Calculated properties

DFT (r2SCAN) gives monoclinic intermetallic V6Mo3Cr (space group P21/m) (remark: metallic, and in good metals electrons carry most of the heat) a bulk over shear modulus of 2.83, a longitudinal sound speed of 5.60 km/s, a transverse sound speed of 2.75 km/s, a mean sound speed of 3.08 km/s, a Debye temperature of 382 K and a minimum lattice thermal conductivity of 1.1 W/(m K). DFT (r2SCAN) gives orthorhombic calcium lanthanum gold silicide CaLaAuSi3 (space group Fmmm) a mean Bader charge (Ca) of 1.43 e, a mean Bader charge (La) of 1.47 e, a mean Bader charge (Au) of -1.50 e and a mean Bader charge (Si) of -0.47 e. DFT (r2SCAN) gives orthorhombic hafnium sulfide Hf3S (space group Cmcm) a permittivity at 633 nm (ε1) of 3.8 and a permittivity at 633 nm (ε2) of 25. r2SCAN+rVV10 predicts that rhombohedral calcium nickel germanide Ca2NiGe (space group R3m) has a formation energy of -0.46 eV per atom.